compound & space group & functional & remark & ΔE$_{f}$ [eV per atom] \\
\hline
CuPtS$_{2}$ & #53 & HSE06 & doubtful: it includes the strain energy of another functional's geometry & -0.39 \\